DFT (r2SCAN) predicts that a platinum dopant on a boron site in cubic boron arsenide has a Bader charge of the Pt atom in charge state +1 of -0.48 e, a Bader charge of the Pt atom in charge state 0 of -0.59 e and a Bader charge of the Pt atom in charge state -1 of -0.70 e.